r²SCAN predicts that TiTaO4 in P-421m, #113 (-2.25% biaxial strain in the (001) plane) has a lattice parameter a of 4.605 Å, a unit cell dimension c of 6.278 Å, a ρ of 7.306 g cm⁻³, an average nearest-neighbor distance of 1.953 Å, a shortest Ti–neighbor distance in the first coordination shell of 1.944 Å and a distance from titanium to the furthest atom in its first coordination sphere of 2.109 Å.

PBE+U gives AgFe2Co3O8 in R3m, #160 an atomic volume of 10.5 Å³/atom.